m-HfO₂, Ca(Hf)-Si(Hf) complex, charge -1, spin 1/2, about C1 symmetry by r²SCAN on HSE06 geometries (remark: this charge is never the stable one) -> total calcium spin population 0.00 electrons, total hafnium spin population -0.02 electrons, total oxygen spin population 1.02 electrons, total silicon spin population 0.00 electrons